Crystal  Case  Functional  Remark  Theoretical E_gap (counting any defect levels) [eV]
Pbca-phase HfO2:Ca (Ca on 3.12% of cation sites) with compensating vacancies on 1.56% and further uncompensated vacancies on 3.12% of O sites  unstressed, disorder represented by a single Hf31CaO61 quasirandom cell  DFT-PBEsol  not checked against measurements  1.56